Computed values

Calculations on ZrVCu2Sn4 in P4mm (on the lattice of ZrVCu2Ge4) with WC yield a mean density of states in a window of roughly ±0.2 eV centred on EF of 0.278 states/eV per atom.

Calculations on CoNiV2P4 in No. 164 with DFT-r2SCAN yield a mean density of states in a window of roughly ±0.2 eV centred on EF of 0.516 states/eV per atom.

Calculations on PtGe3Ni2Si3 in Amm2 (at 12 GPa) with DFT-r2SCAN (remark: doubtful) yield a mean density of states in a window of roughly ±0.2 eV centred on EF of 0.357 states/eV per atom.

Calculations on CoNi3Sn2 in No. 164 (-3.6% biaxial strain in the (0001) plane) with r²SCAN+rVV10 yield a mean density of states in a window of roughly ±0.2 eV centred on EF of 0.629 states/eV per atom.